According to r2SCAN-D4/SMD//B3LYP-D4, the aqueous In(OH)2(H2O)-NH2 + OH⁻ reaction (In–N cleavage, InN cluster model) (explicit solvation by 3 extra waters, 1 molar etchant, hydrolytic mechanism) (remark: this method missed its lab check; the change with temperature is unreliable; the metal has fewer neighbors than in many solids, so may react far more easily than its film; the metal may hold too few waters; ωB97M-V's barriers on metals are below measured ones) has a decadic logarithm of the Eyring–Polanyi rate per bond in s⁻¹ at 80 °C with etchant at 1 mol dm⁻³ of 8.4.

According to B2GP-PLYP-D3(BJ)//ωB97X-D3(BJ), the gas-phase dissociative ionization e⁻ + InMe(hfac) → In(hfac)⁺ + CH3 + 2 e⁻ (hfac: hexafluoroacetylacetonato) (remark: not checked against measurements) has a reaction threshold energy from thermochemistry at 0 K of 9.56 eV.

At the HSE06 on r2SCAN geometries level, a Ga atom (neighbours O at 1.79, 1.83, 1.84 and 1.91 Å; nearest metal Ga at 2.68 Å; 4.39 Å from the defect) at an O vacancy (charge +1; the missing O was bonded to 3 Ga; nearest metals Ga at 1.7 Å, Ga at 2.4 Å, Zn at 3.3 Å, Zn at 3.4 Å and Ga at 3.5 Å) in Ga-Zn-O in the amorphous phase (Ga:Zn at. ratio 2:1) (remark: a learned potential made the glass; this form is never the stable one in HSE06) shows a s-channel spin population in the atom's projector augmented-wave sphere of 0.004 electrons, a p-orbital spin population in the atom's PAW sphere of 0.004 electrons and an atomic d spin population ρd within the PAW radius of 0.000 electrons.

According to r2SCAN-D4//ωB97X-D3(BJ), the electron-induced heterolysis TaCl4(OAc) → TaCl4⁺ + OAc⁻ in the gas phase (remark: not checked against measurements) has a reaction threshold energy from thermochemistry at 0 K of 8.28 eV.